Be19N12S (P63/mmc), (10-10) surface
functional: r2SCAN
ionization energy: 4.8 eV

alpha-LiAlH4, (10-2) facet
functional: r2SCAN
ionization energy: 6.9 eV

Sn3Ge (Pmma, No. 51), (111) facet
functional: r2SCAN
ionization energy: 4.5 eV

HgNi3O4 (P6_3/mmc, No. 194), (10-10) facet
functional: r²SCAN+U
ionization energy: 5.3 eV

Cu2NiCl6 (C2/m, No. 12), (001) facet
functional: r²SCAN+U
ionization energy: 7.2 eV

calcite-type ScBO3 (R-3c), (10-14) surface
functional: r2SCAN
ionization energy: 7.1 eV

Ba5Sc2Ru2O13 (Cmcm, No. 63), (010) facet
functional: r2SCAN
ionization energy: 3.1 eV

La4Y2O9 (C2/m, No. 12), (20-1) facet
functional: r2SCAN
ionization energy: 5.8 eV